rock-salt BaS [Fm-3m], (001) surface, 9.6 Å film by r2SCAN → ionization potential 4.4 eV [measured: BaS (cubic, Fm-3m): ionisation energy 4.9 eV (298 K, photoelectric threshold)]
Sc2O3 [C2/m], (100) surface, 16.9 Å film by r2SCAN → electron affinity 2.5 eV
zinc silicon nitride [P3m1], neutral N monovacancy (next to 1 Si), simulation box of 36 atoms by PBE → largest shift of a host atom 0.267 Å
Si3CSn2 [Imm2], (010) surface, 11.8 Å film by PBEsol (remark: doubtful) → density of states within about 0.2 eV of the Fermi level 0.232 states/eV per atom
W₄S₃Te₅ [Cm], Sb-for-Te substitution (site 2 of 5), with 20% antimony by rev-vdW-DF2 → calculated widest gap near the Fermi level 0.353 eV, calculated gap between filled and empty levels 0.000 eV
Li₂TaNbO₆ [R3̄], (112̄0) surface, 7.7 Å thick by PBEsol → electron affinity 4.2 eV
In₅P₃AsSb [R3m] by PBE → lattice constant a 4.337 Å, lattice constant c 53.35 Å, density 4.951 g/cm³, mean distance to the nearest neighbour 2.624 Å, shortest distance between two atoms 2.585 Å
Ni₂GaAs [Pmc2₁], (010) surface, 17.0 Å thick by PBEsol → mean distance to the nearest neighbour 2.316 Å, distance between the film's outermost nuclei 15.39 Å, shortest distance between two atoms 2.227 Å